| Crystal | System | Method | Remark | CQ(⁷⁵As) [MHz] | Spin density integrated over the atom's Voronoi cell [electrons] |
|---|---|---|---|---|---|
| cubic gallium(III) arsenide | W dopant on a Ga site (W_Ga), charge 0, spin 1/2, about D2d symmetry, nucleus: As with 4 Ga at 2.45 to 2.46 Å, 6.17 Å from the atom with the most spin, mean of 4 alike | PBEsol on HSE06 geometries | the ground state is unsure | 7.04 | 0.006 |